First-principles data

the reaction ScCl* → Sc* + Cl* on Al/Sc-terminated Al3Sc(111) by harmonic transition-state theory on rev-vdW-DF2 (remark: this method missed its lab check on barriers; the saddle has no imaginary mode on a rigid slab) → base-10 logarithm of the forward reaction rate constant in s⁻¹ at 200 °C 2.1, base-10 logarithm of the forward reaction rate constant in s⁻¹ at 300 °C 3.9, base-10 logarithm of the forward reaction rate constant in s⁻¹ at 400 °C 5.2, lg(k<sub>rev</sub>/s⁻¹) at 300 °C, site-normalised, unit coverages 12.4